Computed values

Crystal & Space group & Functional & Result \\
\hline
Si2As2O7 & P-1 & r2SCAN+rVV10 & G-modulus 12.1 GPa; Young modulus 29.9 GPa; Poisson's ratio (μ) 0.24; mass per unit volume 3.36 g cm⁻³; K 12.4 GPa; elastic anisotropy index Aᵁ 5.3 \\
Ti4V2Si3C3 & C2/c & DFT (r2SCAN) & interband imaginary permittivity ε″ at 3 eV 15; interband imaginary permittivity ε″ at 5 eV 12 \\